Crystal	System	Method	Remark	E_int at R = 0.35 Å [eV]	E_int at R = 0.4 Å [eV]	E_int at R = 0.45 Å [eV]	E_int at R = 0.5 Å [eV]	E_int at R = 0.6 Å [eV]	E_int at R = 0.7 Å [eV]
magnesium–aluminum neutral-atom pair in isolation	lowest electronic state found, relative to the separate atoms	scalar-relativistic PBE0	not checked against measurements	1038.8	751.8	567.6	446.2	281.6	165.5